Crystal, Space group, Case, Theory, Remark, Result
ZnMg5O6, "P-4m2, no. 115", "P replacing O (PO) (site 1 of 3), 1-in-12 replacement", PBEsol, -, net magnetic moment of the simulation cell (spin only) 1 μB; highest spin moment of any atom 0.318 μB
MoHfO4, "I41/amd, no. 141", "(1 1 0) facet, d_slab = 3.5 Å", HSE06, -, ionization potential (IP) 4.53 eV
Ga2Sc2La, "I4/mmm, no. 139", "(1 0 0) facet, d_slab = 6.6 Å", HSE06, -, electron work function 3.18 eV
Al4BaS7, "Pmn21, no. 31", "P replacing S (PS) (site 3 of 4), 1-in-14 replacement", r²SCAN, doubtful, calculated largest E_g near the Fermi energy 1.815 eV
WTaS3Se, "Pm, no. 6", "2D sheet, 3 layers thick", HSE06+D3(BJ), -, density of states within about 0.2 eV of the Fermi energy 0.273 states/eV per atom
WMoBaO6, "P312, no. 149", -, LDA, -, density of states within about 0.4 eV of the Fermi energy 0.453 states/eV per atom; spin polarization near the Fermi level 55.37 %; highest spin moment of any atom 0.873 μB
In4SnMnS8, "R3m, no. 160", "neutral S self-interstitial (S_{i}), supercell size: 28 atoms", LDA, not the ground state, density of states within about 0.4 eV of the Fermi energy 0.268 states/eV per atom; spin polarization near the Fermi level -65.68 %; net magnetic moment of the simulation cell (spin only) 3.902 μB; highest spin moment of any atom 2.229 μB
RhSbSe4, "C2/m, no. 12", "2D sheet, 2 layers thick", LDA, -, electron affinity 5.02 eV